Calculated properties

Calculations on PdHg4 (Im-3m) (no spin) with r²SCAN+rVV10 yield an average volume per atom of 24.2 Å³ per atom.
Calculations on monoclinic Ge₂Li₂O₇Sn (C2/c) with r2SCAN yield an average volume per atom of 11.2 Å³ per atom.
Calculations on tetragonal CoNiTi₄ (P4/mmm) with r2SCAN yield an average volume per atom of 14.4 Å³ per atom.
Calculations on rhombohedral AuI₂La₂ (R3̄m) with r²SCAN+D3 yield an average volume per atom of 36.8 Å³ per atom.
Calculations on monoclinic As₂CaS₂Th (Pm) with PBE yield an average volume per atom of 22.9 Å³ per atom.
With r2SCAN, we obtain for orthorhombic Cu₂Pt₃Sr (Cmmm) an average volume per atom of 17.4 Å³ per atom.
Calculations on cubic Na₃NbS₄ (I4̄3m) with PBE yield an average volume per atom of 23.4 Å³ per atom.
With r²SCAN+rVV10, we obtain for orthorhombic F₃ORu (Cmc2₁) an average volume per atom of 14.2 Å³ per atom.
Calculations on tetragonal BH₆LiMg (P4̄2m) with r2SCAN yield an average volume per atom of 9.3 Å³ per atom.
With r2SCAN, we obtain for trigonal La₃O₆Y (P3m1) an average volume per atom of 15.7 Å³ per atom.
Calculations on rhombohedral PbS₂Sn (R3̄m) with PBE yield an average volume per atom of 26.1 Å³ per atom.
With r²SCAN+U, we obtain for triclinic CoLi₂MnO₄ (P1) an average volume per atom of 8.6 Å³ per atom.